Simulation summary

Within PBEsol, V₄SiC₂S (P6̄m2) is found to have a DOS within ~0.2 eV of EF of 0.628 states/eV per atom, a G_Hill of 128.6 GPa, a Young's modulus E in the Hill approximation of 322.5 GPa, a C11 of 357.2 GPa, a C12 of 121.8 GPa and a C13 of 170.7 GPa.

Within r2SCAN, CdRh₂In (Fm3̄m) is found to have a lattice parameter along the a axis of 6.387 angstrom, a mass density of 11.04 g/cm^3 and a mean nearest-neighbour distance of 2.765 angstrom.